DFT results

NaCaP (space group F-43m) was studied in DFT-LDA, where its E_f equals -0.89 eV per atom.
Within r2SCAN meta-GGA, MoRu₂Ni₂ (space group I4mm) is found to have an E_f of 0.17 eV per atom.
Within DFT (PBEsol), ordered In₀.₅Ga₀.₅Sb (space group Pmm2) is found to have an E_f of 0.03 eV per atom.
Pb2AlTaO6 (space group Fm-3m) was studied in SevenNet-0+D3(BJ) (machine-learned potential), where its E_f equals -2.31 eV per atom.
KAuS₂ (space group P4/mbm) was studied in optB88-vdW, where its E_f equals -0.74 eV per atom.
Ti₃ZnGa₃Ge₂ (space group P-62m) was studied in AM05, where its E_f equals -0.33 eV per atom.
InAl5P3Sb3 (space group P3m1) was studied in r²SCAN+rVV10 (remark: doubtful: it includes the strain energy of another functional's geometry), where its E_f equals -0.33 eV per atom.
Within r²SCAN+SOC, Ti3Ge (space group Pm-3m) is found to have an E_f of -0.43 eV per atom.